Calculated properties

Compound  Space group  Case  Theory  Remark  Result
a-InGaZnO (In:Ga:Zn = 5:1:3)  -  Zn atom (bonded to 5 O; 3.30 Å from the defect) at interstitial H (charge +1; as a hydroxyl; nearest metals Zn at 2.3 Å, In at 2.6 Å, In at 2.7 Å, In at 2.7 Å and Zn at 3.0 Å)  DFT (r2SCAN)  such values missed their lab check; a learned potential made the glass  ⁶⁷Zn C_Q 16.7 MHz; electric field gradient asymmetry parameter 0.66
wurtzite GaN  P63mc  P on N's site next to a vacancy of N, charge 0, spin 1/2, about Cs symmetry, nucleus: Ga with 4 N at 1.93 to 1.94 Å, 6.19 Å from the atom with the most spin  hybrid DFT (HSE06)  the isotropic part lacks core polarization  ⁶⁹Ga A-tensor eigenvalue of least magnitude 53.1 MHz; middle principal value of A(⁶⁹Ga) by magnitude 53.3 MHz; largest-magnitude principal value of the ⁶⁹Ga hyperfine tensor 67.7 MHz
a 3-atom Mo cluster on Si(100)-(2×1), with one NH2 and one H on each dimer, and every NH2 on the same side of the row  -  lowest form found, including any reaction with the surface  DFT-PBEsol  the same calculation in r2SCAN+rVV10 missed its lab check; an atom lies within the surface; it reacts with the surface, and a lower structure may well be missing  E_f/atom, referenced to the bulk metal 1.73 eV; Eb/n relative to isolated gas-phase atoms (positive = bound) 5.39 eV
W2CoB2  Immm  r2SCAN-optimized geometry with lattice parameters a < b < c  LAK + Boltzmann transport with a constant mean free path  the same calculation in r2SCAN missed its lab check; the mean Hall coefficient's sign depends on the scattering that is assumed  ordinary low-field Hall coefficient RH for B ∥ a at 295 K (negative for electrons) 0.482 ×10⁻¹⁰ m³/C; low-field ordinary Hall constant at 295 K for a field applied along the b direction (positive if hole-like) -0.647 ×10⁻¹⁰ m³/C; weak-field ordinary Hall constant at 295 K for a c-axis field (positive if hole-like) 1.67 ×10⁻¹⁰ m³/C; direction-averaged initial slope dρ_H/dB of the ordinary Hall resistivity at 295 K (negative if electron-like) 0.501 ×10⁻¹⁰ m³/C
amorphous InGaZnO4 with 6.9 OH/nm²  -  MoO2Cl2 adsorbed on a full inhibitor layer of aniline (bound by aniline + OH* → C6H6N* + H2O; 4.3 per nm²), A = 1.16 nm² per cell  HSE06-D3(BJ)//r2SCAN+rVV10  not checked against measurements; one patch of a glass that a learned potential made; the slab has a lower form  molecular adsorption energy (negative if bound) -0.73 eV
amorphous indium gallium oxide with an atomic In:Ga ratio of 2:1  -  O atom (bonded to 3 In and 1 Ga; 3.61 Å from the defect) at an O vacancy (charge +2; the missing O was bonded to 2 In and 1 Ga; nearest metals Ga at 1.8 Å, In at 2.5 Å, In at 2.6 Å, In at 2.9 Å and In at 3.4 Å)  HSE06 on r2SCAN geometries  such values missed their lab check; a learned potential made the glass; includes a lasting rearrangement of the glass  ¹⁷O QCC (C_Q) -2.88 MHz
substrate-free film of 4 cation layers cut parallel to (001) from crystalline GeO2 of the α-PbO2 structure type (Pbcn)  -  Miller indices referred to a 4.3 × 5.3 × 4.8 Å cell, clean surface  one-shot HSE06 on r2SCAN+rVV10 orbitals and geometries  not checked against measurements; it may have no barrier to the lower form; only metastable  surface formation energy (mean of both faces) 1.52 J m-2; ΔE vs. bulk rutile (P42/mnm) 657.9 meV per cation
pristine monoclinic HfO2(-111)  -  F atom (in C4F5; bonded to C; F-C 1.38 Å; one of 2 alike) of reacted hexafluorobutadiene (split into C4F5 (on Hf and O) and F (on Hf)), coverage = 0.76/nm2  r2SCAN ΔSCF on r2SCAN+rVV10 geometries  not checked against measurements; other products may be lower  F 1s core-level shift relative to F bonded to C in gas-phase C4F6 (heavy-atom neighbor at 1.31 Å) -2.72 eV; initial-state part of the F 1s shift (relative to F bonded to C in gaseous C4F6, 1.31 Å from its heavy neighbour) -1.36 eV; final-state (screening) part of the F 1s shift (relative to F bonded to C in gaseous C4F6, 1.31 Å from its heavy neighbour) -1.36 eV
unimolecular decomposition TeO2Cl2⁻ → O⁻ + TeOCl2 in vacuum  -  -  ωB97M-V//ωB97X-D3(BJ)  not checked against measurements  dissociation energy at 0 K 3.95 eV
unmodified gold (111)  -  ordered monolayer of the phosphonic acid C8H19O3P (R-PO(OH)2 → RPO3H* + ½ H2, R = octyl), coverage 4.58 molecules nm⁻², 1 per surface cell  r2SCAN+rVV10 on rev-vdW-DF2 geometries  this kind of calculation missed its lab check; such changes were mostly too negative; without the herringbone reconstruction  work function shift ΔΦ on coating -1.02 eV
Ta-doped 2H-WSe2 (P63/mmc) with 3.12% of W sites substituted (5.0×10²⁰ cm⁻³)  -  bulk layered compound, periodic impurities in the neutral charge state, lattice vectors from r2SCAN+rVV10 before doping, SOC off  LAK on r2SCAN+rVV10 geometries  not checked against measurements  hole–dopant scattering potential (rms matrix element × cell volume) for states 0.95 Å⁻¹ apart and 0.27 eV from the band edge 45 eV Å³
boundary between matrix and twin for (213) twinning in C11b-phase MoSi2  -  -  RPBE  not checked against measurements  grain boundary formation energy 0.947 J m-2